- In2BiSe (space group Fd-3m): DFT-PBEsol calculated VBM–CBM gap 0.00 eV
- Nb3Ta2Mo4 (space group P-3m1): DFT-HSE06 (remark: doubtful) mean density of states in a window of roughly ±0.2 eV centred on EF 0.599 states/eV per atom